First-principles data

amorphous InGaZnO4 (a-InGaZnO4), O atom (bonded to 2 Ga and 2 Zn; 3.42 Å from the defect) at an O vacancy holding two H (charge +2; as one H on metal and a hydroxyl; the missing O was bonded to 2 Ga and 1 Zn; nearest metals Ga at 2.0 Å, Zn at 2.1 Å, Ga at 2.5 Å, Ga at 3.1 Å and In at 3.4 Å) by HSE06 on r²SCAN geometries (remark: such values missed their lab check; a learned potential made the glass) -> quadrupole coupling C_Q of ¹⁷O 3.27 MHz